tetragonal Ag$_2$MgO$_4$ (I4$_1$/a, tetragonal); r2SCAN; net magnetic moment μ: 0.00 μB per atom
MgTe2O5 (Pbcn); r2SCAN; net magnetic moment μ: 0.00 μB per atom
triclinic Ga$_7$Ti(BF$_4$)$_8$ (P1, triclinic); r2SCAN; net magnetic moment μ: 0.00 μB per atom
chalcopyrite LiAlTe$_2$; HSEsol; net magnetic moment μ: 0.00 μB per atom
monoclinic Mg$_{31}$Ru$_{32}$GeP$_{32}$ (Cm, monoclinic); r2SCAN; net magnetic moment μ: 0.00 μB per atom
triclinic WHg$_7$As$_8$P$_8$ (P1, triclinic); r2SCAN+rVV10; net magnetic moment μ: 0.00 μB per atom
Fe5Ge2 (R-3m); r2SCAN; net magnetic moment μ: 1.69 μB per atom
triclinic Mn$_4$Al$_{11}$; r2SCAN; net magnetic moment μ: 0.14 μB per atom
monoclinic ScFe$_{10}$Si$_2$ (C2/m, monoclinic); r2SCAN; net magnetic moment μ: 1.81 μB per atom
tetragonal CaPdHg$_5$ (P4/mmm, tetragonal); r2SCAN; net magnetic moment μ: 0.00 μB per atom
tetragonal Y$_2$CoAl$_4$Ge$_2$ (I4/mmm, tetragonal); r2SCAN; net magnetic moment μ: 0.00 μB per atom
cubic Fe$_2$AlSi (Pm-3m, cubic); r2SCAN (remark: the magnetic order is undecided); net magnetic moment μ: 0.09 μB per atom
Cu2GeTe2S (Imm2); HSE06; net magnetic moment μ: 0.00 μB per atom
monoclinic Ba$_2$Ag$_3$In (Cm, monoclinic); r2SCAN; net magnetic moment μ: 0.00 μB per atom
tetragonal PtSnO$_4$ (I4$_1$md, tetragonal); HSE06; net magnetic moment μ: 0.00 μB per atom
hexagonal YRu$_3$B$_2$ (P6/mmm, hexagonal); r2SCAN; net magnetic moment μ: 0.00 μB per atom
orthorhombic Pt$_3$SnBi$_2$ (Cmcm, orthorhombic); r2SCAN; net magnetic moment μ: 0.00 μB per atom
tetragonal Tm$_2$RuCd$_2$ (I4/mmm, tetragonal); r2SCAN (remark: 4f moments left out); net magnetic moment μ: 0.00 μB per atom
tetragonal Nb$_5$Ge$_3$; r2SCAN; net magnetic moment μ: 0.00 μB per atom
rhombohedral Pt$_3$S$_4$ (R-3m, rhombohedral); vdW-DF-cx; net magnetic moment μ: 0.00 μB per atom
Ti2TaPt5 (Ibam); r2SCAN; net magnetic moment μ: 0.00 μB per atom
tetragonal ScNb$_2$Si$_2$ (P4/mbm, tetragonal); r2SCAN; net magnetic moment μ: 0.00 μB per atom
orthorhombic GeSe$_2$ (Fdd2, orthorhombic); r2SCAN+rVV10; net magnetic moment μ: 0.00 μB per atom
triclinic RbSnTe$_3$ (P-1, triclinic); r2SCAN+rVV10; net magnetic moment μ: 0.00 μB per atom
tetragonal Mg$_7$BeGa$_{16}$Si$_8$As$_{32}$ (I-42m, tetragonal); r2SCANh; net magnetic moment μ: 0.00 μB per atom
orthorhombic HgZn$_2$O$_3$ (Fdd2, orthorhombic); r2SCAN; net magnetic moment μ: 0.00 μB per atom
SmZnGa (P63/mmc); r2SCAN (remark: 4f moments left out); net magnetic moment μ: 0.00 μB per atom
hexagonal KSnSb (P6$_3$mc, hexagonal); HSE06+D3; net magnetic moment μ: 0.00 μB per atom
cubic Ni$_{16}$ZrTi$_7$O$_{32}$ (P-43m, cubic); HSE06 (remark: the magnetic order is undecided); net magnetic moment μ: 0.57 μB per atom
monoclinic Hf$_{15}$OsGe$_{16}$ (Cm, monoclinic); r2SCAN; net magnetic moment μ: 0.00 μB per atom
MnP-type ZrTe (Pnma); r2SCAN; net magnetic moment μ: 0.00 μB per atom
orthorhombic ScInTe$_3$ (Cmc2$_1$, orthorhombic); r2SCAN; net magnetic moment μ: 0.00 μB per atom